PBEsol on HSE06 geometries run on monoclinic HfO2, C substituting for O adjacent to W substituting for Hf, charge -2, spin 1, on the O site with 4 Hf at a mean 2.20 Å, about C1 symmetry, nucleus: O with 3 Hf at 2.10 to 2.23 Å and 1 W at 2.17 Å, 2.17 Å from the atom with the most spin finished: isotropic ¹⁷O HFCC = -1.19 MHz, ¹⁷O anisotropic HFCC A_aniso (A∥ = A_iso + 2A_aniso) = -2.20 MHz, quadrupolar coupling constant χ of oxygen-17 = -1.89 MHz, Voronoi spin population of the atom = 0.056 electrons
r2SCAN on HSE06 geometries run on ordered Hf0.5Zr0.5O2 (Pc), C substituting for O adjacent to F substituting for O, polar orthorhombic phase, Hf and Zr in alternate (001) planes, charge 0, spin 1/2, on the O site with 1 Hf and 2 Zr at a mean 2.11 Å and the O site with 2 Hf and 2 Zr at a mean 2.19 Å, about C1 symmetry, nucleus: O with 2 Zr at 2.13 to 2.25 Å and 2 Hf at 2.15 to 2.25 Å, 2.55 Å from the atom with the most spin (remark: this charge is never the stable one; in a test radical the isotropic part was over 25% off the all-electron value) finished: isotropic ¹⁷O HFCC = -32.0 MHz, ¹⁷O anisotropic HFCC A_aniso (A∥ = A_iso + 2A_aniso) = -9.46 MHz
DD-PBE0 on HSE06 geometries run on beta-Ga2O3 (C2/m), Re on Ga's site, charge +2, spin 1, on the Ga site with 6 O at a mean 2.00 Å, about C1 symmetry, nucleus: O with 2 Ga at 1.87 to 2.01 Å and 1 Re at 1.98 Å, 1.98 Å from the atom with the most spin finished: isotropic ¹⁷O HFCC = -4.87 MHz, ¹⁷O anisotropic HFCC A_aniso (A∥ = A_iso + 2A_aniso) = -6.22 MHz, quadrupolar coupling constant χ of oxygen-17 = 5.07 MHz, Voronoi spin population of the atom = 0.130 electrons
r2SCAN on HSE06 geometries run on α-Al2O3 (R-3c), F substituting for O adjacent to Mg substituting for Al, charge -1, spin 1/2, about C1 symmetry, nucleus: O with 4 Al at 1.85 to 1.98 Å, 1.87 Å from the atom with the most spin (remark: this charge is never the stable one; in a test radical the isotropic part was over 25% off the all-electron value) finished: isotropic ¹⁷O HFCC = -99.5 MHz, ¹⁷O anisotropic HFCC A_aniso (A∥ = A_iso + 2A_aniso) = -5.11 MHz
hybrid DFT (HSE06) run on bixbyite In2O3 (Ia-3), Br on O's site, charge +2, spin 1/2, about C1 symmetry, nucleus: O with 4 In at 2.27 to 2.54 Å and 1 Br at 2.36 Å, with the most spin finished: isotropic ¹⁷O HFCC = -66.6 MHz, ¹⁷O anisotropic HFCC A_aniso (A∥ = A_iso + 2A_aniso) = -99.7 MHz, quadrupolar coupling constant χ of oxygen-17 = -10.5 MHz, nuclear quadrupole coupling asymmetry η = 0.05, Voronoi spin population of the atom = 0.625 electrons, local s-channel spin population (PAW-sphere projection) = 0.013 electrons
PBEsol on HSE06 geometries run on tetragonal TiSrO3, Co substituting for Ti, charge 0, spin 1/2, about C1 symmetry, nucleus: O with 1 Co at 1.82 Å, 1 Ti at 2.16 Å and 4 Sr at 2.67 to 2.74 Å, 1.82 Å from the atom with the most spin (remark: some of the distortion may be the host's own) finished: isotropic ¹⁷O HFCC = -5.47 MHz, ¹⁷O anisotropic HFCC A_aniso (A∥ = A_iso + 2A_aniso) = -19.7 MHz, quadrupolar coupling constant χ of oxygen-17 = -6.56 MHz, Voronoi spin population of the atom = 0.116 electrons
PBEsol on HSE06 geometries run on monoclinic ZrO2, Nb substituting for Zr adjacent to Sc substituting for Zr, charge -1, spin 1/2, about C1 symmetry, nucleus: O with 1 Nb at 1.96 Å, 1 Sc at 2.11 Å and 1 Zr at 2.12 Å, 1.96 Å from the atom with the most spin finished: isotropic ¹⁷O HFCC = 3.95 MHz, ¹⁷O anisotropic HFCC A_aniso (A∥ = A_iso + 2A_aniso) = -4.00 MHz, quadrupolar coupling constant χ of oxygen-17 = 1.62 MHz, Voronoi spin population of the atom = 0.028 electrons
r2SCAN on HSE06 geometries run on HfSiO4 (I41/amd), N substituting for O adjacent to Y substituting for Hf, charge 0, spin 1, about Cs symmetry, nucleus: O with 1 Si at 1.62 Å, 1 Hf at 2.18 Å and 1 Y at 2.25 Å, 2.67 Å from the atom with the most spin (remark: in a test radical the isotropic part was over 25% off the all-electron value) finished: isotropic ¹⁷O HFCC = -4.88 MHz, ¹⁷O anisotropic HFCC A_aniso (A∥ = A_iso + 2A_aniso) = -1.70 MHz
hybrid DFT (HSE06) run on alpha-quartz SiO2 (P3221), Al substituting for Si adjacent to Zr substituting for Si, charge 0, spin 1/2, about C1 symmetry, nucleus: O with 1 Si at 1.61 Å and 1 Al at 1.73 Å, 2.39 Å from the atom with the most spin (remark: HSE06, which gave the structure, may spread the hole too far) finished: isotropic ¹⁷O HFCC = -34.0 MHz, ¹⁷O anisotropic HFCC A_aniso (A∥ = A_iso + 2A_aniso) = -39.9 MHz, quadrupolar coupling constant χ of oxygen-17 = 3.46 MHz, nuclear quadrupole coupling asymmetry η = 0.66, Voronoi spin population of the atom = 0.235 electrons, local s-channel spin population (PAW-sphere projection) = 0.006 electrons
DD-PBE0 on HSE06 geometries run on cubic Y2O3 (Ia-3), Hf on Y's site next to Zr on Y's site, charge +1, spin 1/2, on the Y site with 6 O at a mean 2.28 Å and the Y site with 6 O at a mean 2.28 Å, about C1 symmetry, nucleus: O with 1 Zr at 2.13 Å and 3 Y at 2.26 to 2.33 Å, 2.13 Å from the atom with the most spin finished: isotropic ¹⁷O HFCC = -10.4 MHz, ¹⁷O anisotropic HFCC A_aniso (A∥ = A_iso + 2A_aniso) = -5.46 MHz, quadrupolar coupling constant χ of oxygen-17 = -1.42 MHz, Voronoi spin population of the atom = 0.084 electrons
hybrid DFT (HSE06) run on rutile TiO2 (P42/mnm), Ir substituting for Ti, charge +1, spin 1, about D2h symmetry, nucleus: O with 3 Ti at 1.94 to 1.98 Å, 3.56 Å from the atom with the most spin, mean of 4 alike finished: isotropic ¹⁷O HFCC = -0.78 MHz, ¹⁷O anisotropic HFCC A_aniso (A∥ = A_iso + 2A_aniso) = -0.37 MHz, quadrupolar coupling constant χ of oxygen-17 = 1.78 MHz, nuclear quadrupole coupling asymmetry η = 0.78, Voronoi spin population of the atom = 0.006 electrons, Np↑ − Np↓ in the atom's PAW sphere = 0.006 electrons
hybrid DFT (HSE06) run on hexagonal La2O3 (P-3m1), Al on La's site next to a vacancy of O, charge -2, spin 1, on the O site with 4 La at a mean 2.39 Å, about C1 symmetry, nucleus: O with 4 La at 2.32 to 2.43 Å, 4.65 Å from the atom with the most spin, mean of 2 alike (remark: the ground state is unsure; probably depends on the cell's size) finished: isotropic ¹⁷O HFCC = -1.28 MHz, ¹⁷O anisotropic HFCC A_aniso (A∥ = A_iso + 2A_aniso) = -1.99 MHz, quadrupolar coupling constant χ of oxygen-17 = 1.05 MHz, nuclear quadrupole coupling asymmetry η = 0.71, Voronoi spin population of the atom = 0.080 electrons, Np↑ − Np↓ in the atom's PAW sphere = 0.015 electrons